First-principles data

formula  symmetry  theory  result
Fm-3m SrF2(111) on P63/mmc MnTe(0001)  -  r2SCAN+rVV10  interfacial work of separation 0.165 J m-2; shortest film–substrate distance 3.73 angstrom; interface dipole barrier 0.202 eV
junction between In$_{0.75}$Ga$_{0.25}$As$_{0.4375}$P$_{0.5625}$ and In$_{0.375}$Al$_{0.625}$As$_{0.75}$P$_{0.25}$ (substrate: InP(001))  -  HSE06 + SOC  conduction band offset ΔE$_{c}$ (positive if lower in the first layer) 0.650 eV; valence band offset ΔE$_{v}$ (positive if lower in the second layer) 0.102 eV; calculated band gap E$_{g}$ of the first layer 0.999 eV; calculated band gap E$_{g}$ of the second layer 1.75 eV
baddeleyite-type HfO$_{2}$(001) covered by Nb(110)  -  r2SCAN+rVV10 with HSE06 band edges  n-type SBH 1.40 eV
Tl2Cu2ZrTiTe6  C2/m  DFT-r2SCAN  incompressibility 33 GPa